We ran HSE06//r²SCAN+rVV10 on the reaction OH(surface) + 1/2 Br2(g) → Br(surface) + 1/2 O2(g) + 1/2 H2(g) on hydroxylated wurtzite ZnO(0001) bearing 5.6 μ-OH per nm², after Br replaced 1.8 OH per nm² (in-plane supercell area: 1.08 nm2) (remark: not checked against measurements; a rebuilt layer, which a real surface needn't reach; the polar slab has an unscreened field) and found that its mean reaction energy (from zero up to this coverage) is 0.67 eV.
We ran HSE06//r²SCAN+rVV10 on the reaction F(g) → F(surface) on initially bare Si0.5Ge0.5(100), with buckled dimers (p(2×2)), after adsorbing 8.2 F per nm² (in-plane supercell area: 1.23 nm2) (remark: r2SCAN+rVV10 missed its lab check on metals; a rebuilt layer, which a real surface needn't reach; one random arrangement of the alloy) and found that its mean reaction energy (from zero up to this coverage) is -5.17 eV.
When the reaction 1/2 N2(g) → N(surface) on initially unpassivated molybdenum (100) surface with nitrogen adsorbed to an areal density of 5.1 atoms/nm² (in-plane supercell area: 0.79 nm2) is calculated with r²SCAN+rVV10 (remark: this method missed its lab check; r2SCAN+rVV10's magnetism here may be an artefact), the mean reaction energy (from zero up to this coverage) is -2.73 eV and the mean reaction energy (from 2.5 per nm² up to this coverage) is -2.82 eV.
When the reaction HBr(g) → Br(surface) + 1/2 H2(g) on initially bare Si(100), with buckled dimers (p(2×2)), after adsorbing 13.5 Br per nm² (1.18 nm² cell) is calculated with HSE06//r²SCAN+rVV10 (remark: r2SCAN+rVV10 missed its lab check on metals; a rebuilt layer, which a real surface needn't reach), the mean reaction energy (from zero up to this coverage) is -0.96 eV.
When the reaction Cl(g) → Cl(surface) on initially unpassivated aluminum (111) surface with chlorine adsorbed to an areal density of 3.6 atoms/nm² (in-plane supercell area: 0.83 nm2) is calculated with rev-vdW-DF2//r²SCAN+rVV10 (remark: r2SCAN+rVV10 missed its lab check; a rebuilt layer, which a real surface needn't reach), the mean reaction energy (from zero up to this coverage) is -3.51 eV.
When the reaction Br(g) → Br(surface) on initially unpassivated iridium (111) surface with bromine adsorbed to an areal density of 1.3 atoms/nm² (in-plane supercell area: 0.76 nm2) is calculated with r²SCAN+rVV10 (remark: this method missed its lab check), the mean reaction energy (from zero up to this coverage) is -3.27 eV.
When the reaction 1/2 H2(g) → H(surface) on bixbyite In2O3(111) slab with 10.1 H adatoms per nm² on its originally bare surface (in-plane supercell area: 1.78 nm2) is calculated with rev-vdW-DF2//r²SCAN+rVV10 (remark: not checked against measurements; a rebuilt layer, which a real surface needn't reach; electrons probably enter the slab's conduction band, so it's sensitive to the cell and method), the mean reaction energy (from zero up to this coverage) is -0.31 eV and the mean reaction energy (from 6.8 per nm² up to this coverage) is -0.43 eV.
When the reaction HF(g) → HF(surface, split or whole) on (010)-oriented α-MoO3 with 0.8 HF/nm² adsorbed on a previously adsorbate-free surface (in-plane supercell area: 1.29 nm2) is calculated with r²SCAN+rVV10 (remark: not checked against measurements; the slab may be too thin), the mean reaction energy (from zero up to this coverage) is -0.31 eV.
We ran rev-vdW-DF2//r²SCAN+rVV10 on the reaction O(g) → O(surface) on initially unpassivated copper (100) surface with oxygen adsorbed to an areal density of 11.8 atoms/nm² (in-plane supercell area: 1.01 nm2) (remark: r2SCAN+rVV10 missed its lab check; a rebuilt layer, which a real surface needn't reach) and found that its mean reaction energy (from zero up to this coverage) is -4.63 eV.
We ran r²SCAN+rVV10 on the reaction F(g) → F(surface) on initially bare CoSi2(111), ending in a Si-Co-Si trilayer, after adsorbing 3.6 F per nm² (in-plane supercell area: 1.10 nm2) (remark: not checked against measurements) and found that its mean reaction energy (from zero up to this coverage) is -5.00 eV.
We ran HSE06//r²SCAN+rVV10 on the reaction O(surface) + F2(g) → 2 F(surface) + 1/2 O2(g) on rearranged form of amorphous HfO2 with F, after replacing 0.8 O per nm² by 2 F each (1.20 nm² cell) (remark: not checked against measurements; one patch of a glass that a learned potential made) and found that its mean reaction energy (from zero up to this coverage) is -4.38 eV.
When the reaction S(surface) + 2 H2O(g) → 2 O(surface) + H2S(g) + H2(g) on monolayer MoS2, after replacing 11.5 S per nm² by 2 O each (1.40 nm² cell) is calculated with rev-vdW-DF2//r²SCAN+rVV10 (remark: not checked against measurements; a rebuilt layer, which a real surface needn't reach), the mean reaction energy (from zero up to this coverage) is 2.15 eV and the mean reaction energy (from 8.6 per nm² up to this coverage) is 1.37 eV.
We ran RPBE//r²SCAN+rVV10 on the reaction H(g) → H(surface) on rearranged form of bare C54-TiSi2(001), after adsorbing 15.3 H per nm² (in-plane supercell area: 1.57 nm2) (remark: not checked against measurements; a rebuilt layer, which a real surface needn't reach) and found that its mean reaction energy (from zero up to this coverage) is -2.28 eV.
When the reaction 1/2 H2(g) → H(surface) on initially unpassivated nickel (110) surface with hydrogen adsorbed to an areal density of 11.8 atoms/nm² (in-plane supercell area: 0.68 nm2) is calculated with r²SCAN+rVV10 (remark: this method missed its lab check; its electronic state is in doubt), the mean reaction energy (from zero up to this coverage) is -0.51 eV and the mean reaction energy (from 8.8 per nm² up to this coverage) is -0.52 eV.
When the reaction H2O(g) → O(surface) + H2(g) on initially unpassivated ruthenium (0001) surface with oxygen adsorbed to an areal density of 11.9 atoms/nm² (in-plane supercell area: 0.76 nm2) is calculated with r²SCAN+rVV10 (remark: this method missed its lab check), the mean reaction energy (from zero up to this coverage) is -0.20 eV.
When the reaction 1/2 F2(g) → F(surface) on initially clean InP(110) after adsorption of 10.9 F atoms per nm² (in-plane supercell area: 1.47 nm2) is calculated with RPBE//r²SCAN+rVV10 (remark: r2SCAN+rVV10 missed its lab check on metals; a rebuilt layer, which a real surface needn't reach), the mean reaction energy (from zero up to this coverage) is -3.00 eV and the mean reaction energy (from 8.2 per nm² up to this coverage) is -2.77 eV.
We ran rev-vdW-DF2//r²SCAN+rVV10 on the reaction O(surface) + 2 HF(g) → 2 F(surface) + H2O(g) on surface of amorphous Al2O3, initially clean, on which O atoms at an areal density of 9.9 nm⁻² have each been replaced with 2 F (in-plane supercell area: 1.11 nm2) (remark: not checked against measurements; a rebuilt layer, which a real surface needn't reach; one patch of a glass that a learned potential made; the slab may be too thin) and found that its mean reaction energy (from zero up to this coverage) is -1.66 eV and its mean reaction energy (from 7.2 per nm² up to this coverage) is -1.29 eV.
We ran HSE06//r²SCAN+rVV10 on the reaction N(surface) + 3 HCl(g) → 3 Cl(surface) + NH3(g) on initially bare GaN(10-10) after substitution of 4.1 N per nm², each by 3 Cl (in-plane supercell area: 0.99 nm2) (remark: not checked against measurements; a rebuilt layer, which a real surface needn't reach) and found that its mean reaction energy (from zero up to this coverage) is -3.17 eV and its mean reaction energy (from 3.0 per nm² up to this coverage) is -2.54 eV.
We ran r²SCAN+rVV10 on the reaction H(g) → H(surface) on initially unpassivated platinum (111) surface with hydrogen adsorbed to an areal density of 1.2 atoms/nm² (in-plane supercell area: 0.80 nm2) (remark: this method missed its lab check; r2SCAN+rVV10's magnetism here may be an artefact) and found that its mean reaction energy (from zero up to this coverage) is -2.93 eV.
When the reaction O(surface) + F2(g) → 2 F(surface) + 1/2 O2(g) on rearranged form of fluorinated monoclinic ZrO2(-111), with F, after replacing 4.5 O per nm² by 2 F each (1.33 nm² cell) is calculated with HSE06//r²SCAN+rVV10 (remark: not checked against measurements; a rebuilt layer, which a real surface needn't reach), the mean reaction energy (from zero up to this coverage) is -4.31 eV.
When the reaction O(surface) + Cl2(g) → 2 Cl(surface) + 1/2 O2(g) on surface obtained from bare rutile SnO2(110) by removing 4.7 O per nm² and incorporating 2 Cl for every O lost (in-plane supercell area: 1.29 nm2) is calculated with rev-vdW-DF2//r²SCAN+rVV10 (remark: not checked against measurements; sensitive to the slab's thickness), the mean reaction energy (from zero up to this coverage) is -0.80 eV.
We ran RPBE//r²SCAN+rVV10 on the reaction HCl(g) → HCl(surface, split or whole) on originally pristine β-phase Si3N4(10-10) surface that has adsorbed 3.0 HCl per square nanometer (in-plane supercell area: 1.32 nm2) (remark: not checked against measurements; a rebuilt layer, which a real surface needn't reach) and found that its mean reaction energy (from zero up to this coverage) is -3.63 eV and its mean reaction energy (from 2.3 per nm² up to this coverage) is -3.20 eV.
We ran r²SCAN+rVV10 on the reaction O(surface) + Cl2(g) → 2 Cl(surface) + 1/2 O2(g) on initially bare α-quartz SiO2(0001), closed by siloxane bridges, after replacing 3.5 O per nm² by 2 Cl each (1.44 nm² cell) (remark: not checked against measurements; a rebuilt layer, which a real surface needn't reach) and found that its mean reaction energy (from zero up to this coverage) is 0.66 eV.
When the reaction OH(surface) + 1/2 Cl2(g) → Cl(surface) + 1/2 O2(g) + 1/2 H2(g) on a-InGaZnO4 with surface OH (rearranged structure) after OH → Cl exchange at 6.9 sites/nm² (in-plane supercell area: 1.16 nm2) is calculated with r²SCAN+rVV10 (remark: not checked against measurements; a rebuilt layer, which a real surface needn't reach; one patch of a glass that a learned potential made), the mean reaction energy (from zero up to this coverage) is 1.13 eV.